Within r2SCAN, cubic Tb3InN (space group Pm-3m, no. 221) is found to have a Drude plasma frequency of 3.27 eV, an rms electron group velocity at E_F of 5.06 ×10⁵ m/s and a ρ_0λ product of 23.3 ×10⁻¹⁶ Ω m².
Within r2SCAN, tetragonal Ba2Au3InGe4 (space group P-4m2, no. 115) is found to have a Drude plasma frequency of 4.05 eV, an rms electron group velocity at E_F of 6.89 ×10⁵ m/s, a ρ_0λ product of 21.9 ×10⁻¹⁶ Ω m², a minimum unscreened plasma frequency of 2.47 eV, a Drude plasma energy (maximum over directions) of 4.64 eV and a figure of merit ρλ along the optimal transport axis of 17.1 ×10⁻¹⁶ Ω m².
orthorhombic Nb3FeRu2 (space group Cmmm, no. 65) was studied in r2SCAN, where its Drude plasma frequency equals 3.04 eV, its rms electron group velocity at E_F equals 3.15 ×10⁵ m/s, its ρ_0λ product equals 19.0 ×10⁻¹⁶ Ω m², its minimum unscreened plasma frequency equals 2.77 eV, its Drude plasma energy (maximum over directions) equals 3.20 eV and its figure of merit ρλ along the optimal transport axis equals 16.6 ×10⁻¹⁶ Ω m².
Within r2SCAN, orthorhombic Hf4Zr4In3 (space group Immm, no. 71) is found to have a Drude plasma frequency of 2.79 eV, an rms electron group velocity at E_F of 3.37 ×10⁵ m/s, a ρ_0λ product of 24.2 ×10⁻¹⁶ Ω m², a minimum unscreened plasma frequency of 1.30 eV, a Drude plasma energy (maximum over directions) of 4.13 eV and a figure of merit ρλ along the optimal transport axis of 13.0 ×10⁻¹⁶ Ω m².
Within r2SCAN, hexagonal Sc3Ru2In3 (space group P-62m, no. 189) is found to have a Drude plasma frequency of 3.78 eV, an rms electron group velocity at E_F of 3.72 ×10⁵ m/s, a ρ_0λ product of 14.7 ×10⁻¹⁶ Ω m², a minimum unscreened plasma frequency of 3.74 eV, a Drude plasma energy (maximum over directions) of 3.80 eV and a figure of merit ρλ along the optimal transport axis of 14.6 ×10⁻¹⁶ Ω m².
Within r2SCAN, trigonal VW4Mo (space group P-3m1, no. 164) is found to have a Drude plasma frequency of 6.71 eV, an rms electron group velocity at E_F of 8.33 ×10⁵ m/s, a ρ_0λ product of 9.57 ×10⁻¹⁶ Ω m², a minimum unscreened plasma frequency of 6.32 eV, a Drude plasma energy (maximum over directions) of 6.90 eV and a figure of merit ρλ along the optimal transport axis of 9.29 ×10⁻¹⁶ Ω m².
Within r2SCAN+rVV10, orthorhombic SrPdBi2 (space group Cmcm, no. 63) is found to have a Drude plasma frequency of 3.97 eV, an rms electron group velocity at E_F of 6.98 ×10⁵ m/s, a ρ_0λ product of 23.1 ×10⁻¹⁶ Ω m², a minimum unscreened plasma frequency of 2.38 eV, a Drude plasma energy (maximum over directions) of 5.05 eV and a figure of merit ρλ along the optimal transport axis of 15.3 ×10⁻¹⁶ Ω m².
orthorhombic La2AuGa (space group Amm2, no. 38) was studied in r2SCAN, where its Drude plasma frequency equals 2.90 eV, its rms electron group velocity at E_F equals 3.39 ×10⁵ m/s, its ρ_0λ product equals 21.7 ×10⁻¹⁶ Ω m², its minimum unscreened plasma frequency equals 2.24 eV, its Drude plasma energy (maximum over directions) equals 3.70 eV and its figure of merit ρλ along the optimal transport axis equals 14.2 ×10⁻¹⁶ Ω m².
Within r2SCAN+rVV10, rhombohedral La4As3 (space group R-3m, no. 166) is found to have a Drude plasma frequency of 1.84 eV, an rms electron group velocity at E_F of 3.06 ×10⁵ m/s, a ρ_0λ product of 48.1 ×10⁻¹⁶ Ω m², a minimum unscreened plasma frequency of 1.36 eV, a Drude plasma energy (maximum over directions) of 2.04 eV and a figure of merit ρλ along the optimal transport axis of 39.5 ×10⁻¹⁶ Ω m².
monoclinic Ca6Pd2N (space group P2_1/c, no. 14) was studied in r2SCAN, where its Drude plasma frequency equals 2.20 eV, its rms electron group velocity at E_F equals 3.19 ×10⁵ m/s, its ρ_0λ product equals 35.7 ×10⁻¹⁶ Ω m², its minimum unscreened plasma frequency equals 1.81 eV, its Drude plasma energy (maximum over directions) equals 2.70 eV and its figure of merit ρλ along the optimal transport axis equals 26.4 ×10⁻¹⁶ Ω m².
orthorhombic NpCu5Al7 (space group Imm2, no. 44) was studied in r2SCAN, where its Drude plasma frequency equals 3.37 eV, its rms electron group velocity at E_F equals 5.13 ×10⁵ m/s, its ρ_0λ product equals 24.2 ×10⁻¹⁶ Ω m², its minimum unscreened plasma frequency equals 3.06 eV, its Drude plasma energy (maximum over directions) equals 3.77 eV and its figure of merit ρλ along the optimal transport axis equals 20.1 ×10⁻¹⁶ Ω m².
Within r2SCAN, YMg2Au2Zn2 (space group R-3m) is found to have a Drude plasma frequency of 5.43 eV, an rms electron group velocity at E_F of 7.04 ×10⁵ m/s, a ρ_0λ product of 12.8 ×10⁻¹⁶ Ω m², a minimum unscreened plasma frequency of 4.12 eV, a Drude plasma energy (maximum over directions) of 5.98 eV and a figure of merit ρλ along the optimal transport axis of 11.0 ×10⁻¹⁶ Ω m².